Computed values

formula, space group, case, method, remark, result
Re5C2, P-3m1, no spin, r2SCAN meta-GGA, -, formation enthalpy 0.07 eV atom⁻¹
Li3SbS3, R3m, -, r2SCAN meta-GGA, without LO-TO splitting, highest-frequency Γ mode without LO–TO splitting 356 1/cm